HSE06 predicts that h-BN [P6₃/mmc] has a calculated E_g of 5.6 eV. Experimentally, it has a band gap of 6.0 eV (hexagonal, direct).
LAK gives AgAu₃Zn₂ [P4/mmm] a calculated E_g of 0.0 eV.
evGW@r2SCAN gives BC₄CuN₄ [P-43m] (biaxially strained by -2.4% in the (001) plane) a calculated E_g of 6.3 eV.
HSE06 gives ordered CsCaP₀.₅As₀.₅ [P4mm] a calculated E_g of 2.3 eV.